compound, case, theory, remark, result
"4-atom In cluster on Ru(0001), with a full layer of H in fcc hollows", "best structure from the search, no reaction with the substrate", r2SCAN+rVV10, this method missed its lab check, "average adatom–adatom binding energy per atom of the cluster, isolated-adatom reference (positive = attractive) 0.06 eV; detachment energy of one atom to an isolated adatom 0.08 eV; per-atom atomization energy of the supported cluster, to free atoms and the bare surface 2.62 eV; fragmentation energy, N → 2 + 2 atoms, both fragments adsorbed 0.17 eV"
cluster of 3 Ni atoms on Co(0001), "best structure from the search, no reaction with the substrate", RPBE, the same calculation in r2SCAN+rVV10 missed its lab check, "average adatom–adatom binding energy per atom of the cluster, isolated-adatom reference (positive = attractive) 0.27 eV; detachment energy of one atom to an isolated adatom 0.54 eV; formation energy per metal atom (reference: bulk metal) 0.58 eV; per-atom atomization energy of the supported cluster, to free atoms and the bare surface 3.55 eV"
2-atom molybdenum nucleus on α-cristobalite SiO₂(101) bearing 4.9 single (non-geminal) silanols per nm², "best structure from the search, no reaction with the substrate", rev-vdW-DF2, the same calculation in r2SCAN+rVV10 missed its lab check; rests on an intact structure that is metastable against reacting with the surface, "average adatom–adatom binding energy per atom of the cluster, isolated-adatom reference (positive = attractive) 2.34 eV; detachment energy of one atom to an isolated adatom 4.69 eV; formation energy per metal atom (reference: bulk metal) 4.07 eV; per-atom atomization energy of the supported cluster, to free atoms and the bare surface 2.69 eV"
α-Al₂O₃(0001)-supported Pt_5 cluster (bare support), "best structure from the search, no reaction with the substrate", DFT (PBEsol), the same calculation in r2SCAN+rVV10 missed its lab check, "average adatom–adatom binding energy per atom of the cluster, isolated-adatom reference (positive = attractive) 1.89 eV; detachment energy of one atom to an isolated adatom 2.11 eV; formation energy per metal atom (reference: bulk metal) 1.99 eV; fragmentation energy, N → 3 + 2 atoms, both fragments adsorbed 2.84 eV"
"Ti4 cluster on defective freestanding 1L-MoS₂, with 1 of every 16 top-face S atoms missing", "best structure from the search, no reaction with the substrate", HSE06+D3(BJ)//r2SCAN+rVV10, the same calculation in r2SCAN+rVV10 missed its lab check; each separated part has a vacancy of its own; rests on an intact structure that is metastable against reacting with the surface; the program warned about an electronic state; the flat form isn't level, "average adatom–adatom binding energy per atom of the cluster, isolated-adatom reference (positive = attractive) -1.55 eV; fragmentation energy, N → 2 + 2 atoms, both fragments adsorbed -1.61 eV"
Au_3 cluster on TiN(111) with O at 100% of the next-layer N sites, "best structure from the search, no reaction with the substrate", DFT (PBEsol), the same calculation in r2SCAN+rVV10 missed its lab check; rests on an intact structure that is metastable against reacting with the surface; an idealized termination, "average adatom–adatom binding energy per atom of the cluster, isolated-adatom reference (positive = attractive) 1.49 eV; detachment energy of one atom to an isolated adatom 2.11 eV; formation energy per metal atom (reference: bulk metal) 1.71 eV; per-atom atomization energy of the supported cluster, to free atoms and the bare surface 2.03 eV"
aluminum cluster (n = 2) on a bare monoclinic-phase HfO₂(-111) substrate, "best structure from the search, no reaction with the substrate", r2SCAN+rVV10, this method missed its lab check; rests on an intact structure that is metastable against reacting with the surface, "average adatom–adatom binding energy per atom of the cluster, isolated-adatom reference (positive = attractive) 0.11 eV; detachment energy of one atom to an isolated adatom 0.22 eV"
cluster of 6 W atoms on Cu(111), "best structure from the search, no reaction with the substrate", r2SCAN+rVV10, "this method missed its lab check; a larger cell may hold a lower, longer shape; rests on an intact structure that is metastable against reacting with the surface", "average adatom–adatom binding energy per atom of the cluster, isolated-adatom reference (positive = attractive) 2.74 eV; detachment energy of one atom to an isolated adatom 3.64 eV; formation energy per metal atom (reference: bulk metal) 2.47 eV; per-atom atomization energy of the supported cluster, to free atoms and the bare surface 5.88 eV; fragmentation energy, N → 4 + 2 atoms, both fragments adsorbed 3.70 eV; fragmentation energy, N → 3 + 3 atoms, both fragments adsorbed 3.00 eV"
cluster of 5 Nb atoms on W(110), "best structure from the search, no reaction with the substrate", RPBE, the same calculation in r2SCAN+rVV10 missed its lab check, "average adatom–adatom binding energy per atom of the cluster, isolated-adatom reference (positive = attractive) 0.38 eV; detachment energy of one atom to an isolated adatom 0.34 eV; formation energy per metal atom (reference: bulk metal) 0.02 eV; per-atom atomization energy of the supported cluster, to free atoms and the bare surface 6.37 eV; fragmentation energy, N → 3 + 2 atoms, both fragments adsorbed 0.59 eV"
cluster of 2 W atoms on Ag(111), "best structure from the search, no reaction with the substrate", r2SCAN+rVV10, this method missed its lab check, "average adatom–adatom binding energy per atom of the cluster, isolated-adatom reference (positive = attractive) 1.58 eV; detachment energy of one atom to an isolated adatom 3.16 eV; formation energy per metal atom (reference: bulk metal) 4.42 eV; per-atom atomization energy of the supported cluster, to free atoms and the bare surface 3.93 eV"
6-atom Al cluster on the bare GaN(10-10) surface, "best structure from the search, no reaction with the substrate", HSE06+D3(BJ)//r2SCAN+rVV10, "the same calculation in r2SCAN+rVV10 missed its lab check; a larger cell may hold a lower, longer shape; the flat form isn't level", "average adatom–adatom binding energy per atom of the cluster, isolated-adatom reference (positive = attractive) 0.71 eV; per-atom atomization energy of the supported cluster, to free atoms and the bare surface 3.75 eV; fragmentation energy, N → 4 + 2 atoms, both fragments adsorbed 1.10 eV"
5-atom Ru cluster on the bare AlN(10-10) surface, "best structure from the search, no reaction with the substrate", DFT (PBEsol), "the same calculation in r2SCAN+rVV10 missed its lab check; a larger cell may hold a lower, longer shape", "average adatom–adatom binding energy per atom of the cluster, isolated-adatom reference (positive = attractive) 1.54 eV; detachment energy of one atom to an isolated adatom 2.42 eV; formation energy per metal atom (reference: bulk metal) 2.23 eV; per-atom atomization energy of the supported cluster, to free atoms and the bare surface 5.53 eV; fragmentation energy, N → 3 + 2 atoms, both fragments adsorbed 3.25 eV"
α-MoO₃(010)-supported Rh_5 cluster (bare support), "best structure from the search, no reaction with the substrate", r2SCAN+rVV10, this method missed its lab check; an atom lies within the surface, "average adatom–adatom binding energy per atom of the cluster, isolated-adatom reference (positive = attractive) 0.38 eV; detachment energy of one atom to an isolated adatom 0.40 eV; formation energy per metal atom (reference: bulk metal) 1.92 eV; per-atom atomization energy of the supported cluster, to free atoms and the bare surface 3.87 eV; fragmentation energy, N → 3 + 2 atoms, both fragments adsorbed 0.74 eV"
Pt3 adsorbed on clean wurtzite ZnO(10-10), "best structure from the search, no reaction with the substrate", r2SCAN+rVV10, this method missed its lab check; rests on an intact structure that is metastable against reacting with the surface; the flat form isn't level, "average adatom–adatom binding energy per atom of the cluster, isolated-adatom reference (positive = attractive) 1.08 eV; detachment energy of one atom to an isolated adatom 2.00 eV; formation energy per metal atom (reference: bulk metal) 1.94 eV; per-atom atomization energy of the supported cluster, to free atoms and the bare surface 4.17 eV"
Al ad-cluster of 6 atoms on Al(111), "best structure from the search, no reaction with the substrate", RPBE, "the same calculation in r2SCAN+rVV10 missed its lab check; a larger cell may hold a lower, longer shape", "average adatom–adatom binding energy per atom of the cluster, isolated-adatom reference (positive = attractive) 0.44 eV; detachment energy of one atom to an isolated adatom 0.59 eV; formation energy per metal atom (reference: bulk metal) 0.27 eV; per-atom atomization energy of the supported cluster, to free atoms and the bare surface 2.89 eV; fragmentation energy, N → 4 + 2 atoms, both fragments adsorbed 0.82 eV; fragmentation energy, N → 3 + 3 atoms, both fragments adsorbed 0.77 eV"
Nb_5 on one layer of hexagonal BN (h-BN), "best structure from the search, no reaction with the substrate", DFT (PBEsol), the same calculation in r2SCAN+rVV10 missed its lab check, "average adatom–adatom binding energy per atom of the cluster, isolated-adatom reference (positive = attractive) 3.72 eV; detachment energy of one atom to an isolated adatom 4.75 eV; formation energy per metal atom (reference: bulk metal) 2.86 eV; fragmentation energy, N → 3 + 2 atoms, both fragments adsorbed 3.94 eV"
manganese cluster (n = 2) on a bare TaN(100) substrate in the distorted cubic phase, "best structure from the search, no reaction with the substrate", r2SCAN+rVV10, "this method missed its lab check; rests on an intact structure that is metastable against reacting with the surface; the slab's magnetism may be an artefact; a soft, vacancy-free slab, unlike the real crystal", "average adatom–adatom binding energy per atom of the cluster, isolated-adatom reference (positive = attractive) 0.45 eV; detachment energy of one atom to an isolated adatom 0.91 eV; per-atom atomization energy of the supported cluster, to free atoms and the bare surface 2.57 eV"
"cluster of 2 Cu atoms on Si(100)-(2×1) whose dimers each bear one NH₂ group and one H atom, with the NH₂ groups confined to one side of the row", "best structure from the search, no reaction with the substrate", HSE06+D3(BJ)//r2SCAN+rVV10, the same calculation in r2SCAN+rVV10 missed its lab check; an atom lies within the surface; may include a change of the surface itself; includes the cost of raising sunken adatoms to the surface; a much lower form may have been missed; rests on an intact structure that is metastable against reacting with the surface, "average adatom–adatom binding energy per atom of the cluster, isolated-adatom reference (positive = attractive) 0.46 eV; detachment energy of one atom to an isolated adatom 0.93 eV"
Co_6/graphene, "best structure from the search, no reaction with the substrate", r2SCAN+rVV10, this method missed its lab check, "average adatom–adatom binding energy per atom of the cluster, isolated-adatom reference (positive = attractive) 1.80 eV; detachment energy of one atom to an isolated adatom 2.76 eV; per-atom atomization energy of the supported cluster, to free atoms and the bare surface 2.61 eV; fragmentation energy, N → 4 + 2 atoms, both fragments adsorbed 3.24 eV; fragmentation energy, N → 3 + 3 atoms, both fragments adsorbed 3.33 eV"
4-atom Au cluster on the bare ZrN(100) surface, "best structure from the search, no reaction with the substrate", DFT (PBEsol), the same calculation in r2SCAN+rVV10 missed its lab check, "average adatom–adatom binding energy per atom of the cluster, isolated-adatom reference (positive = attractive) 0.08 eV; detachment energy of one atom to an isolated adatom 0.20 eV; formation energy per metal atom (reference: bulk metal) 0.42 eV; per-atom atomization energy of the supported cluster, to free atoms and the bare surface 3.32 eV; fragmentation energy, N → 2 + 2 atoms, both fragments adsorbed 0.19 eV"
"a 2-atom Ag cluster on 4H-SiC(0001), with one H on each top Si atom", "lowest form found, unreacted with the surface", r2SCAN+rVV10, this method missed its lab check, "average adatom–adatom binding energy per atom of the cluster, isolated-adatom reference (positive = attractive) 0.83 eV; detachment energy of one atom to an isolated adatom 1.66 eV; formation energy per metal atom (reference: bulk metal) 1.97 eV; per-atom atomization energy of the supported cluster, to free atoms and the bare surface 1.20 eV"
Mo_5/1T-HfS₂ (monolayer), "best structure from the search, no reaction with the substrate", rev-vdW-DF2, the same calculation in r2SCAN+rVV10 missed its lab check; rests on an intact structure that is metastable against reacting with the surface, "average adatom–adatom binding energy per atom of the cluster, isolated-adatom reference (positive = attractive) 0.40 eV; detachment energy of one atom to an isolated adatom 0.30 eV; formation energy per metal atom (reference: bulk metal) 2.27 eV; per-atom atomization energy of the supported cluster, to free atoms and the bare surface 4.49 eV; fragmentation energy, N → 3 + 2 atoms, both fragments adsorbed 2.45 eV"
4-atom Mo cluster on the bare MgO(100) surface, "best structure from the search, no reaction with the substrate", rev-vdW-DF2, the same calculation in r2SCAN+rVV10 missed its lab check, "average adatom–adatom binding energy per atom of the cluster, isolated-adatom reference (positive = attractive) 3.07 eV; detachment energy of one atom to an isolated adatom 4.52 eV; formation energy per metal atom (reference: bulk metal) 3.09 eV; per-atom atomization energy of the supported cluster, to free atoms and the bare surface 3.67 eV; fragmentation energy, N → 2 + 2 atoms, both fragments adsorbed 3.20 eV"
4-atom Ir cluster on the bare RuO₂(110) surface, "best structure from the search, no reaction with the substrate", DFT (PBEsol), the same calculation in r2SCAN+rVV10 missed its lab check; rests on an intact structure that is metastable against reacting with the surface; the slab's magnetism may be an artefact, "average adatom–adatom binding energy per atom of the cluster, isolated-adatom reference (positive = attractive) 1.61 eV; detachment energy of one atom to an isolated adatom 3.06 eV; fragmentation energy, N → 2 + 2 atoms, both fragments adsorbed 3.16 eV"